Computed values

ilmenite MgTiO3; r2SCAN meta-GGA; mass per unit volume 3.90 g/cm^3; E_hull (compound itself excluded from the hull) -20 meV/atom; cohesion energy 6.22 eV per atom [experiment: density = 4 g/cm³]